mBEEF gives PtAu$_{5}$ [Cmmm] a DOS within ~0.2 eV of E$_{F}$ of 0.311 states/eV per atom.